First-principles data

## rhodium copper hydride RhCuH3 in P3m1
r2SCAN meta-GGA results
crystal density: 7.94 g/cm³
E_compound − E_competing phases: 93 meV atom⁻¹
energy of cohesion: 3.19 eV/atom
DOS at EF: 0.18 per eV per atom